When the Nb-F pair (Nb_Zr–F_i) in m-zirconia (charge -1, spin 1/2, about C1 symmetry, nucleus: Nb with 7 O at 1.97 to 2.39 Å, part of the defect and with the most spin) is calculated with PBEsol on HSE06 geometries (remark: not checked against measurements; the sign means little, as η is near 1), the ⁹³Nb quadrupole coupling constant e²Qq/h is -61.0 MHz.
We ran PBEsol on HSE06 geometries on Nb on Hf's site next to Sc on Hf's site in monoclinic HfO2 (space group P21/c) (charge -1, spin 1/2, about C1 symmetry, nucleus: Nb with 7 O at 1.96 to 2.28 Å, part of the defect and with the most spin) (remark: not checked against measurements) and found that its ⁹³Nb quadrupole coupling constant e²Qq/h is 110 MHz.